First-principles data

orthorhombic LiVF3 [Cmc21]
functional: r2SCAN+U
calculated least direct gap: 3.00 eV

hexagonal ScMnCo4 [P-6m2]
functional: r2SCAN meta-GGA
net magnetic moment: 1.58 μB/atom